{"compound": "SnCd₇Be₈Ge₁₆P₃₂", "space_group": "I4̄, tetragonal", "system": "no spin", "method": "r2SCANh", "theoretical E_g [eV]": 0.0}
{"compound": "Gd₂TeO₆", "space_group": "P2₁2₁2₁, orthorhombic", "method": "HSE06", "theoretical E_g [eV]": 5.1}
{"compound": "SnMgO₃", "space_group": "R3c, rhombohedral", "experimental value": "SnMgO3 (phase not stated): optical gap 3.38 eV (film, direct allowed, spray-deposited from 1:1 Mg:Sn solution, annealed at 500 C, Tauc plot)", "method": "QSGW", "theoretical E_g [eV]": 6.2}
{"compound": "VIn₇Cu₁₆O₃₂", "space_group": "C2, monoclinic", "method": "r2SCAN+U", "theoretical E_g [eV]": 0.5}
{"compound": "AuLaO", "space_group": "P4/nmm, tetragonal", "method": "r²SCAN", "theoretical E_g [eV]": 0.5}
{"compound": "MgBiO₃", "space_group": "R3, rhombohedral", "method": "HSE06", "theoretical E_g [eV]": 2.0}
{"compound": "Al₄₀Sc₂₃BiO₉₆", "space_group": "C222, orthorhombic", "method": "HSE06", "theoretical E_g [eV]": 4.7}
{"compound": "Ga₂NiCa", "space_group": "Cmcm, orthorhombic", "method": "r²SCAN", "theoretical E_g [eV]": 0.0}